crystal, space group, method, remark, electronic DOS in a window of about ±0.2 eV centered on the Fermi energy [states/eV per atom]
magnesium hafnium hydride MgHfH3, "Cmcm, No. 63", PBE, "doubtful: the k-mesh, or the interpolation on it, may be too coarse", 0.238